Calculated properties

formula & case & theory & remark & ω$_{max}$ of the defect (harmonic, host fixed) [cm⁻¹] & Bader charge of that N [e] \\
\hline
N on O's site in amorphous InGaZnO4 & charge -1, as a nitride ion, with N bonded to Ga at 1.88 Å, Zn at 1.91 Å, Zn at 1.92 Å, Zn at 1.94 Å & r²SCAN & a learned potential made the glass & 680 & -1.55 \\